DFT results

According to HSE, the (C_Si + Ge_Si) complex in beta-Si₃N₄ (most stable geometry for each charge state) (remark: the supercell may bias an open shell's anisotropy; not checked against measurements) has a change in charged-state formation energy at E_F = VBM, q = -1, hydrostatic ΔV/V = +1.5% of -4 meV, a formation enthalpy change of the defect in charge state -1 with -2% equibiaxial strain in the (001) plane, Fermi energy at the valence-band edge of -331 meV, a formation energy at -1% strain under [100] uniaxial stress relative to the unstrained crystal, charge state -1, energetically most favourable orientation, Fermi level at the valence band maximum of -81 meV and a formation energy at +1% strain under [100] uniaxial stress relative to the unstrained crystal, charge state -1, energetically most favourable orientation, Fermi level at the valence band maximum of 15 meV.